Computed values

Crystal  Space group  Case  Method  Remark  Result
amorphous phase of In-Ga-Zn-O with 5:1:6 cation stoichiometry  -  O atom (bonded to 2 In, 1 Ga and 1 Zn; 2.83 Å from the defect) at interstitial H (charge -1; as H on metal; nearest metals Zn at 1.6 Å, In at 2.0 Å, Zn at 3.0 Å, Ga at 3.1 Å and Zn at 3.2 Å)  LAK on r2SCAN geometries  such values missed their lab check; a learned potential made the glass; usually not the lowest form at this charge  quadrupole coupling C_Q of ¹⁷O -2.78 MHz
amorphous InGaZnO$_4$ with 6.9 OH/nm²  -  reaction O-H* + O-AlMe2* → (O)2AlMe* + CH4 (later ligand exchange; following O-H* + AlMe3 → O-AlMe2* + CH4; the grafted Al is bonded to one O and one OH of the surface), 1.16 nm² cell  transition-state theory on RPBE//r2SCAN+rVV10  r2SCAN+rVV10 missed its lab check on barriers; one patch of a glass that a learned potential made  log10 of the rate constant of crossing the barrier in s⁻¹ (100 °C) -5.6; log10 of the rate constant of crossing the barrier in s⁻¹ (200 °C) -2.0; log10 of the rate constant of crossing the barrier in s⁻¹ (300 °C) 0.3; log10 of the rate constant of crossing the barrier in s⁻¹ (400 °C) 2.0
amorphous phase of In-Ga-Zn-O with 1:3:2 cation stoichiometry  -  Zn atom (bonded to 4 O; 2.80 Å from the defect) at an O vacancy holding two H (charge +2; as one H on metal and a hydroxyl; the missing O was bonded to 2 Ga and 1 Zn; nearest metals Ga at 1.7 Å, Zn at 1.9 Å, Ga at 2.5 Å, Ga at 3.1 Å and In at 3.5 Å)  r2SCAN  such values missed their lab check; a learned potential made the glass  quadrupole coupling C_Q of ⁶⁷Zn -19.4 MHz; field-gradient asymmetry η 0.83
reaction MoCp(CO)2(NO)* → Mo(cyclo[CCHCHCHCH])(CO)2(NO)* + H* on Mo(110) precovered with 11.4 H per nm²  -  1.75 nm² cell  harmonic transition-state theory on optB88-vdW//rev-vdW-DF2  the same calculation in rev-vdW-DF2 missed its lab check on clean surfaces' barriers; the barrier may be too high, as the path starts above the reactants' lowest state; may be too fast, as any rise to the separated fragments isn't counted  log10 of the reaction probability per collision from the gas (300 °C, if the layer doesn't block it) 0.0
cation-deficient wurtzite Zn$_{0.67}$Mg$_{0.33}$O with 6.25% of cation sites vacant to compensate Al on 12.5% of cation sites  -  stress-free, one quasi-random Zn23Mg16Al6O48 cell  PBEsol  not checked against measurements  electromechanical coupling kt² 16.5 %
(0001)-oriented wurtzite-phase ZnO, surface-hydroxylated to 5.6 bridging OH groups/nm²  -  surface Zn atom (bonded to 4 O; 1.3 Å below the adsorbate-free surface's top heavy atom; one of 2 alike) beside the adsorbed product of the step O-H* + AlCl3 → O-AlCl2* + HCl, coverage 0.92 per nm²  HSE06 ΔSCF on r2SCAN+rVV10 geometries  its lab check passed, but had no case like this; the slab has an unscreened polarization field; the slab's own field lowers the top's lines by roughly 0.2 eV against the substrate's; the product may have lower forms  core-level Zn 2p3/2 binding-energy shift (relative to the substrate's own line) 0.49 eV
hydrogen interstitial defect in amorphous In-Ga-Zn oxide of metal composition In:Ga:Zn = 3:2:1  -  Fermi level at the conduction band minimum, against ½H2  HISS  a learned potential made the glass; not checked against measurements  standard deviation over sites of the formation energy (charge +1) 0.27 eV; standard deviation over sites of the formation energy (charge -1, counting only the hydride at -1) 0.34 eV
NiAl  Pm-3m  step along [1-10] on the (110) surface, unreconstructed, one layer high, from the vicinal (4 4 -1) surface with terraces 11.4 Å wide, second lowest-energy edge termination in PBEsol at midway chemical potentials, whose least coordinated atom is Ni with 7 neighbours, with 0.5 fewer Al atoms per period than the crystal and its terraces would have, mean over the Ni atoms with 10 neighbours within 2.98 Å  PBEsol  -  outward displacement from the bulk site (normal to the vicinal surface) -0.11 Å; mean change in its bond lengths from the bulk -1.8 %; centre of its occupied d states (relative to the Fermi level) -1.97 eV
gas-phase MoCl$_2$(CO) fragmentation yielding MoCl$_2$ and CO  -  -  r2SCAN-D4//ωB97X-D3(BJ)  not checked against measurements; a ground state's spin is unsure  bond dissociation energy at 0 K 1.31 eV
the gas-phase dissociative ionization e⁻ + ZrFCl2 → ZrCl2 + F⁺ + 2 e⁻  -  -  B2GP-PLYP-D3(BJ)//ωB97X-D3(BJ)  not checked against measurements  thermochemical threshold energy at 0 K 24.18 eV
hafnon (hafnium silicate)  -  Si$_{Hf}$, charge -1, spin 1/2, about C1 symmetry, nucleus: Hf with 8 O at 2.07 to 2.27 Å, 6.85 Å from the atom with the most spin  HSE06  the isotropic part lacks core polarization  isotropic ¹⁷⁷Hf hyperfine coupling a 2.26 MHz; axial ¹⁷⁷Hf hyperfine coupling b (A∥ = a + 2b) 0.13 MHz
copper  Fm$\bar{3}$m  free-standing (111) slab, 0.62 nm thick,, 3 atomic layers, with 9 F atoms/nm² adsorbed in an ordered layer on the top face  r2SCAN  -  relaxed interlayer spacing (layers 1 and 2 from the top) 2.041 Å; relaxed interlayer spacing (layers 2 and 3 from the top) 2.051 Å
breaking of the Si-Ge bond in a cluster model of SiGe, SiH(GeH$_3$)F-GeH$_3$, on reaction with HF in the aqueous phase  -  3 further explicit waters, etchant at 1 mol/L, associative path  LC-ωPBE-D3(BJ)/SMD//B3LYP-D4  this method missed its lab check; ωB97M-V's barriers for Ge and SiGe are far above those from measured etch rates  Gibbs energy barrier at 25 °C (largest rise from the reactants or any minimum reached first) 99.9 kJ/mol; log10 of the Eyring rate per bond in s⁻¹ (25 °C, 1 mol/L of etchant) -4.7
α-alumina  R$\bar{3}$c  Ir$_{i}$, net spin 0 μB at charge +3 and 1 μB at charge +2, in a metastable form at charge +3  DD-r2SCAN  the same atoms are lower as another defect; such values missed their lab check  relaxation energy (charge +3, from the geometry of charge +2) 2.03 eV; Huang Rhys factor (charge +3, from the geometry of charge +2) 27; effective phonon energy (charge +3, along the +3/+2 configuration coordinate) 69 meV; relaxation energy (charge +2, from the geometry of charge +3) 2.05 eV; Huang Rhys factor (charge +2, from the geometry of charge +3) 30; effective phonon energy (charge +2, along the +3/+2 configuration coordinate) 63 meV
interstitial C at the interfaces of SiO$_2$ with both polar surfaces of 4H-SiC  -  0.6 Å into the amorphous SiO2 from interface 2, the C face, (000-1), of 4H-SiC against SiO2, bonded to 1 C + 2 O at charge +2, bonded to 1 C + 1 H + 1 O + 1 Si at charge -2  HSE06  one site in one model; one charge is only metastable; includes a wider rearrangement of the stack; this method missed its lab check  transition level above valence band of 4H-SiC (+1/0) -0.02 eV; transition level below conduction band of 4H-SiC (+1/0) 3.16 eV; transition level above valence band of amorphous SiO2 (+1/0) 2.30 eV; transition level below conduction band of amorphous SiO2 (+1/0) 5.17 eV; transition level above valence band of 4H-SiC (0/-1) 3.60 eV; transition level below conduction band of 4H-SiC (0/-1) -0.47 eV
titanium nitride  Fm$\bar{3}$m  triangular-microfaceted close-packed step (B step) between N-terminated (111) terraces, unreconstructed, one layer high, from the vicinal (553) surface with terraces 11.2 Å wide, second lowest-energy edge termination in PBEsol at midway chemical potentials, whose least coordinated atom is N with 2 neighbours, with 0.33 more N atoms per period than the crystal and its terraces would have, for the N atom with 2 neighbours within 2.53 Å  PBEsol  -  outward displacement from the bulk site (normal to the vicinal surface) 0.02 Å; mean change in its bond lengths from the bulk -14.5 %